First-principles data

formula & symmetry & case & theory & remark & result \\
\hline
CH3CH2CH3* ⟶ CH3CH2CH2* + H* on the Si-terminated ZrSi2(021) surface (c < a < b) & - & - & RPBE//rev-vdW-DF2 & not checked against measurements & reaction energy (each species adsorbed separately) -0.47 eV \\
O vacancy near the interface of SiO2 on Si-strained Si0.75Ge0.25(001) & - & 5.7 Å into the amorphous SiO2 from interface 1, total charge 0, reaction: Si-Si + HCl → Si-Cl + H-Si & RPBE & one path at one site in one model; an end point may not be fully relaxed; may include a change elsewhere in the stack; not checked against measurements & energy of the final state relative to the neutral site alone and HCl in the gas -0.09 eV \\
cleavage of the Hf-O bond in Hf(OH)3-OSi(OH)3 (a model cluster for Hf silicate) by aqueous HF & - & 3 additional explicit water molecules, 1 M etchant, pathway in which the metal first binds the incoming group & ωB97M-V/C-PCM//B3LYP-D4 & this method missed its lab check; the change with temperature is unreliable; the metal has fewer neighbors than in many solids, so may react far more easily than its film; the metal may hold too few waters; ωB97M-V's barriers on metals are below measured ones; forms with a further bridge, which can be much lower, were left out & log10 of the Eyring rate per bond in s⁻¹ (80 °C, 1 mol/L of etchant) 4.9 \\
α-cristobalite SiO2(101) with 4.9 single silanols per nm² & - & etch step (*O)3Si(OH) + HF(g) + H2O(g) → (*O)3SiF + H2O(g) + H2O(g) (HF replacing OH, with H2O as the proton's relay), 1.63 nm² cell & r2SCAN+rVV10 & this method missed its lab check on barriers; a lower path may exist & activation barrier (from the adsorbed state) 1.17 eV; transition-state energy (relative to the separated reactants) -0.31 eV; reverse barrier (from the adsorbed products) 1.19 eV; overall barrier (largest rise from any state to a later one, desorption included) 1.26 eV \\
isolated HCl molecule on an unsupported 1H-MoS2 monolayer containing a one-ring hole (three Mo columns and three S columns removed) & - & - & r2SCAN+rVV10 & r2SCAN+rVV10 missed its lab check on the few such cases measured; the empty sheet may be in a higher spin state; one such state, which may not be the lowest & energy relative to the free gas (dissociated and chemisorbed) -2.40 eV \\
GaN(10-10), with one NH2 on each top Ga and one H on each top N & - & band of the N-H stretch of hydrogen-bonded NH2 bonded to Ga (one mode per cell) at the reacting site after the step N-H* + HfCl4 → N-HfCl3* + HCl, 1.0 nm² cell & r2SCAN+rVV10 & the product may have lower forms & mean length of the stretching bonds 1.028 Å; Cartesian force constant between the bond's two atoms (along the bond) 36.1 eV/Å²; hydrogen-bond length from H to N 2.11 Å \\
pristine (-111) facet of monoclinic-phase ZrO2 & - & ordered monolayer of the sulfonic acid C10H5F17O3S (R-SO3H → RSO3* + H*, R = 1H,1H,2H,2H-perfluorodecyl, H* on a surface anion) & rev-vdW-DF2 & not checked against measurements; a small difference, which magnifies errors & reaction energy per added molecule (on going from 2.25 to 3.38 per nm², negative if favourable) -2.7 eV \\
gaseous SiFI2 & - & name: fluorodiiodosilyl radical & binary-encounter-Bethe (BEB) theory on G0W0 levels//ωB97X-D3(BJ) & not checked against measurements & electron-impact ionization rate coefficient (Maxwellian electrons, kT = 2 eV) 6.9e-16 m³/s; electron-impact ionization rate coefficient (Maxwellian electrons, kT = 3 eV) 5e-15 m³/s; electron-impact ionization rate coefficient (Maxwellian electrons, kT = 5 eV) 2.8e-14 m³/s; electron-impact ionization rate coefficient (Maxwellian electrons, kT = 10 eV) 1.3e-13 m³/s \\
gas-phase dissociative electron attachment e⁻ + GeF(hmds) → Ge(hmds)⁻ + F & - & hmds: bis(trimethylsilyl)amido & ωB97M-V//ωB97X-D3(BJ) & not checked against measurements & thermochemical threshold energy at 0 K 4.79 eV \\
β-Si3N4(0001) with 6.0 NH2 and 6.0 NH per nm² & - & etch step (*N)2(*NH)Si(NH2) + HF(g) + NH3(g) → (*N)(*NH)SiF(NH2) + *NH + NH3(g) (HF breaking the Si-N back bond (to *N), with NH3 as the proton's relay), 1.50 nm² cell & RPBE//r2SCAN+rVV10 & r2SCAN+rVV10 missed its lab check on barriers & reverse barrier (from an intermediate) 0.22 eV \\
ZB indium(III) phosphide & - & Al(i) center, charge state +2, 1 unpaired electron, free-carrier scattering neglected, defect concentration 1 × 10²⁰ cm⁻³ & PBEsol (partly with r2SCAN force constants) + T-matrix and Boltzmann transport & the same calculation in r2SCAN missed its lab check on dopants that give free carriers; the defect's scattering is probably a little low; leaves out scattering by the defect's spin or reorientation & reduction of the lattice thermal conductivity at 300 K 56 %; added thermal resistivity at 300 K 25 m K/kW \\
rutile titania & P4_2/mnm, tetragonal & Pt(Ti) center, charge +1, spin 1/2, about C1 symmetry, nucleus: O with 1 Pt at 1.97 Å and 2 Ti at 1.97 to 1.99 Å, 3.87 Å from the atom with the most spin & PBEsol on HSE06 geometries & - & isotropic ¹⁷O hyperfine coupling a -3.04 MHz; axial ¹⁷O hyperfine coupling b (A∥ = a + 2b) -17.4 MHz; quadrupole coupling eQVzz/h of ¹⁷O -4.86 MHz; net spin on the atom (in its Voronoi cell) 0.107 electrons \\
amorphous In-Ga-O with In:Ga = 2:1 & - & O atom (bonded to 3 In and 1 Ga; 3.79 Å from the defect) (the higher in coupling of 2 such) at interstitial H (charge +1; as a hydroxyl; nearest metals In at 2.5 Å, In at 2.6 Å, In at 2.8 Å, Ga at 2.8 Å and In at 3.1 Å) & LAK on r2SCAN geometries & such values missed their lab check; a learned potential made the glass & quadrupole coupling C_Q of ¹⁷O 3.98 MHz \\
zinc-blende gallium(III) arsenide & - & As(Ga)–Si(Ga), charge +1, Cs symmetry, local vibrational mode: the 3rd highest of 3 & PBEsol at r2SCAN's lattice & the cell may be too small & harmonic wavenumber (64-site cell, one k-point) 358 cm-1 \\
4H-SiC & P63mc & Bi on C's site, 4H polytype, hexagonal (h) C site, charge +1 & HSE06 (partly with r2SCAN force constants) + T-matrix & not checked against measurements; the defect's scattering is probably a little low; a charged defect's resonance can depend on the cell's size; from a small supercell, whose images affect the defect strongly & lowest resonant phonon-scattering frequency (sharp or broad, from the scattering phase shifts) 3.1 THz \\
gaseous SnMe(SiH3) & - & name: methyl(silyl)tin & binary-encounter-Bethe (BEB) theory on G0W0 levels//ωB97X-D3(BJ) & not checked against measurements & total electron-impact ionization cross section at 10 eV 0.781 Å²; total electron-impact ionization cross section at 12 eV 1.83 Å²; total electron-impact ionization cross section at 15 eV 3.90 Å²; total electron-impact ionization cross section at 20 eV 7.33 Å²; total electron-impact ionization cross section at 30 eV 11.3 Å²; total electron-impact ionization cross section at 50 eV 13.3 Å² \\